Within LAK on r2SCAN geometries, a Ga atom (bonded to 4 O; 3.10 Å from the defect) at an O vacancy holding one H (charge -1; as H on metal; the missing O was bonded to 2 In and 1 Ga; nearest metals Ga at 1.7 Å, In at 1.8 Å, In at 2.2 Å, Ga at 3.1 Å and Ga at 3.4 Å) in amorphous oxide with a metal composition of In:Ga:Zn = 3:2:1 (remark: such values missed their lab check; a learned potential made the glass; it may ionize in a larger cell; metals trap two of the electrons, and in HSE06 such forms are almost never as stable as charge +1) is found to have a quadrupole coupling C_Q of ⁷¹Ga of -18.8 MHz.
A Ga atom (bonded to 4 O at 1.83 to 1.90 Å) in amorphous Ga-Zn mixed oxide with a molar Ga-to-Zn ratio of 1:1 (defect-free, quenched sample 8) was studied in r2SCAN meta-GGA (remark: such values missed their lab check; a learned potential made the glass; the sign means little, as η is near 1), where its quadrupole coupling C_Q of ⁷¹Ga equals 13.6 MHz and its field-gradient asymmetry η equals 0.90.
Within r2SCAN meta-GGA, a Ga atom (bonded to 5 O; 3.73 Å from the defect) at interstitial H (charge +1; as a hydroxyl; nearest metals Ga at 2.5 Å, Ga at 2.5 Å, Ga at 2.8 Å, Zn at 3.1 Å and Zn at 3.3 Å) in amorphous Ga-Zn mixed oxide with a molar Ga-to-Zn ratio of 5:1 (remark: such values missed their lab check; a learned potential made the glass; the sign means little, as η is near 1) is found to have a quadrupole coupling C_Q of ⁷¹Ga of -22.9 MHz and a field-gradient asymmetry η of 0.95.
A Ga atom (bonded to 5 O; 3.46 Å from the defect) at an O vacancy holding one H (charge +1; as H on metal; the missing O was bonded to 2 In and 2 Ga; nearest metals Ga at 1.8 Å, In at 2.2 Å, Ga at 2.3 Å, In at 2.4 Å and Ga at 3.4 Å) in amorphous In-Ga mixed oxide with a molar In-to-Ga ratio of 2:1 was studied in LAK on r2SCAN geometries (remark: such values missed their lab check; a learned potential made the glass; the structure isn't a minimum in HSE06), where its quadrupole coupling C_Q of ⁷¹Ga equals -15.7 MHz.
Within LAK on r2SCAN geometries, a Ga atom (bonded to 5 O; 3.67 Å from the defect) at an O vacancy (charge +2; the missing O was bonded to 1 In and 2 Ga; nearest metals Ga at 2.5 Å, In at 2.7 Å, In at 3.4 Å, Ga at 3.6 Å and Ga at 3.7 Å) in amorphous In-Ga mixed oxide with a molar In-to-Ga ratio of 1:5 (remark: such values missed their lab check; a learned potential made the glass; includes a lasting rearrangement of the glass) is found to have a quadrupole coupling C_Q of ⁷¹Ga of -17.0 MHz.
A Ga atom (bonded to 4 O; 3.57 Å from the defect) at interstitial H (charge -1; as H on metal; nearest metals Ga at 1.6 Å, Ga at 3.3 Å, Ga at 3.4 Å, Ga at 3.5 Å and Ga at 3.5 Å) in amorphous Ga-Zn mixed oxide with a molar Ga-to-Zn ratio of 2:1 was studied in HSE06 on r2SCAN geometries (remark: such values missed their lab check; a learned potential made the glass; usually not the lowest form at this charge; the sign means little, as η is near 1), where its quadrupole coupling C_Q of ⁷¹Ga equals 15.2 MHz.
A Ga atom (bonded to 4 O; 3.90 Å from the defect) at an O vacancy holding one H (charge -1; as H on metal; the missing O was bonded to 2 Ga and 1 Zn; nearest metals Ga at 1.5 Å, Ga at 1.5 Å, Zn at 2.0 Å, Zn at 3.8 Å and In at 3.8 Å) in InGaZnO4 in the amorphous phase was studied in r2SCAN meta-GGA (remark: such values missed their lab check; a learned potential made the glass; metals trap two of the electrons, and in HSE06 such forms are almost never as stable as charge +1), where its quadrupole coupling C_Q of ⁷¹Ga equals -8.3 MHz and its field-gradient asymmetry η equals 0.41.
A Ga atom (bonded to 5 O at 1.82 to 2.31 Å) in amorphous In-Ga mixed oxide with a molar In-to-Ga ratio of 1:2 (defect-free, quenched sample 3) was studied in r2SCAN meta-GGA (remark: such values missed their lab check; a learned potential made the glass), where its quadrupole coupling C_Q of ⁷¹Ga equals -28.8 MHz and its field-gradient asymmetry η equals 0.32.
Within HSE06 on r2SCAN geometries, a Ga atom (bonded to 5 O; 3.71 Å from the defect) at an O vacancy holding one H (charge -1; as H on metal; the missing O was bonded to 3 Ga; nearest metals Ga at 1.7 Å, Ga at 1.7 Å, Ga at 2.0 Å, Ga at 3.3 Å and Ga at 3.3 Å) in amorphous Ga2O3 (remark: such values missed their lab check; a learned potential made the glass; metals trap two of the electrons) is found to have a quadrupole coupling C_Q of ⁷¹Ga of 20.3 MHz.
A Ga atom (bonded to 4 O; 3.99 Å from the defect) at an O vacancy holding two H (charge +2; as one H on metal and a hydroxyl; the missing O was bonded to 2 Ga and 1 Zn; nearest metals Ga at 1.9 Å, Ga at 1.9 Å, Ga at 2.9 Å, Zn at 3.0 Å and Zn at 3.3 Å) in amorphous Ga-Zn mixed oxide with a molar Ga-to-Zn ratio of 1:2 was studied in HSE06 on r2SCAN geometries (remark: such values missed their lab check; a learned potential made the glass), where its quadrupole coupling C_Q of ⁷¹Ga equals -17.1 MHz.
A Ga atom (bonded to 4 O; 3.58 Å from the defect) at interstitial H (charge -1; as H on metal; nearest metals Zn at 1.7 Å, Zn at 1.7 Å, Ga at 2.6 Å, Ga at 3.0 Å and Zn at 3.6 Å) in amorphous oxide with a metal composition of In:Ga:Zn = 1:3:2 was studied in r2SCAN meta-GGA (remark: such values missed their lab check; a learned potential made the glass; usually not the lowest form at this charge), where its quadrupole coupling C_Q of ⁷¹Ga equals 20.0 MHz and its field-gradient asymmetry η equals 0.10.
A Ga atom (bonded to 5 O at 1.87 to 2.01 Å) in amorphous oxide with a metal composition of In:Ga:Zn = 1:3:6 (defect-free, quenched sample 7) was studied in r2SCAN meta-GGA (remark: such values missed their lab check; a learned potential made the glass), where its quadrupole coupling C_Q of ⁷¹Ga equals -7.9 MHz and its field-gradient asymmetry η equals 0.74.